First-principles data

an O vacancy near the interface of amorphous Al2O3 on monolayer MoS2, 2.1 Å into the amorphous Al2O3 from interface 1, at a site bonded to 3 Al
functional: TASK
remark: one site in one model; a metastable level in HSE06; not converged with the cell's size; the same calculation in HSE06 missed its lab check
transition level above valence band of monolayer MoS2 (+1/0): 1.72 eV